Calculated properties

the gas-phase reaction Zn(acac)2(C2H4) → Zn(acac)2 + C2H4 (acac: acetylacetonato) was studied in PBE0-D3(BJ) (remark: a ligand is only loosely held), where its Zn-C bond length to the leaving ligand in the reactant equals 3.638 angstrom, its total Mayer-Wiberg bond order to the leaving ligand equals 0.00, its q_Bader(LG), reactant (LG = leaving group) equals 0.01 e and its electronic dissociation energy to frozen fragments equals 17 kJ mol⁻¹.
Within PBE0-D3(BJ), the gas-phase reaction ZnH(nPr) → ZnH + nPr is found to have a Zn-C bond length to the leaving ligand in the reactant of 1.942 angstrom, a total Mayer-Wiberg bond order to the leaving ligand of 0.51, a relaxed force constant of the bond that breaks of 217 N/m, a q_Bader(LG), reactant (LG = leaving group) of -0.39 e and an electronic dissociation energy to frozen fragments of 325 kJ mol⁻¹.
Within PBE0-D3(BJ), the gas-phase reaction Zn(acac)2(CO) → Zn(acac)2 + CO (acac: acetylacetonato) (remark: a ligand is only loosely held) is found to have a Zn-C bond length to the leaving ligand in the reactant of 3.399 angstrom, a total Mayer-Wiberg bond order to the leaving ligand of 0.00, a q_Bader(LG), reactant (LG = leaving group) of 0.00 e and an electronic dissociation energy to frozen fragments of 11 kJ mol⁻¹.